First-principles data

Experiment gives VO(OH) (montroseite, Pnma) a density of 4 g/cm³. r2SCAN+rVV10 gives VO(OH) [Cmc2_1, orthorhombic] a density of 3.85 g/cm^3, a decomposition energy ΔE_d (compound minus competing phases) of 33 meV/atom and an E_coh of 5.32 eV atom⁻¹.
r2SCAN predicts that cubic Laves phase YbAl2 has a total magnetic moment per atom of 0.00 μB/atom.
r2SCAN gives ThMnSi [Pnma] a density of 8.48 g/cm^3, a decomposition energy ΔE_d (compound minus competing phases) of -6 meV/atom, an E_coh of 5.17 eV atom⁻¹ and a total density of states (TDOS) at E_F of 0.46 per eV per atom.
r2SCAN gives LaMg5P4 [P-3m1, trigonal] a volume per atom of 20.9 Å³/atom.
r2SCAN predicts that La2NiCrO6 [P2_1/c, monoclinic] has a volume per atom of 11.7 Å³/atom.
r2SCAN predicts that Na3Li2Co3N3 [P-62m, hexagonal] has a volume per atom of 14.3 Å³/atom.
r2SCAN+rVV10 gives MgH6C2O6S2 [P-3, trigonal] (orbitals: C H Mg O S) a Mg s contribution to the monolayer conduction band minimum of 2 %, an O s contribution to the monolayer conduction band minimum of 1 %, a relative O-p weight at the conduction band edge of the isolated layer of 0.0 %, a S s contribution to the monolayer conduction band minimum of 1 % and a relative S-p weight at the conduction band edge of the isolated layer of 0.0 %.
r2SCAN gives GaAlSb2 [P-4m2, tetragonal] a total magnetic moment per atom of 0.00 μB/atom.